Simulation summary

r2SCAN meta-GGA run on Bi2InSe4Cl [C2/m] finished: E_g (r2SCAN, no SOC) = 1.40 eV